r²SCAN gives langasite-type SNGS a mass density of 4.63 g/cm3, a signed distance to the hull of all other phases (positive above) of -15 meV/atom and a cohesive energy of the solid of 5.91 eV/atom. Experiment gives it a density of 4.65 g/cm³ (langasite type, single crystal, 298 K).

r2SCANh predicts that BeCdGe2As4 (space group I-4) has a net magnetic moment μ of 0.00 μB per atom.

r²SCAN gives tetragonal AlNaTe2 (space group #140) a calculated Eg of 1.78 eV.

the RPA on formation and cohesion (on r2SCAN's orbitals) gives ilmenite silver antimonate a cohesive energy in the random-phase approximation of 3.71 eV/atom and a RPA formation energy of -1.14 eV/atom.